Simulation summary

When PtGeF8 (C2/c) (no spin) is calculated with r²SCAN+rVV10, the atomic volume is 11.9 Å3/atom. We ran r²SCAN+rVV10 on NbCuAu3As3 (C2/m) and found that its atomic volume is 17.2 Å3/atom. We ran r²SCAN+rVV10 on Zn3ZrS5 (Pmma) and found that its atomic volume is 20.2 Å3/atom. We ran r²SCAN+U on KNi3TeO8 (R-3) and found that its atomic volume is 14.7 Å3/atom. We ran r²SCAN+U on NaMo4O12 (I-42m) and found that its atomic volume is 12.8 Å3/atom. When Al2O2(CO3) (C2/c) is calculated with r²SCAN+rVV10, the atomic volume is 10.1 Å3/atom. When PmUSn3 (Pmma) is calculated with r2SCAN meta-GGA, the atomic volume is 27.7 Å3/atom. When U2TiC2 (Cmcm) is calculated with r2SCAN meta-GGA, the atomic volume is 13.7 Å3/atom.